First-principles data

Mg2NbPd9 intermetallic (space group P4/mmm, #123) / r²SCAN / average atomic basin volume of magnesium from Bader analysis: 5.5 Å³ / average atomic basin volume of niobium from Bader analysis: 12.5 Å³ / average atomic basin volume of palladium from Bader analysis: 17.7 Å³